At the HSE12s level, tetragonal TiFePt2 [I4/mmm, #139] shows a total magnetic moment per atom of 0.89 Bohr magnetons per atom.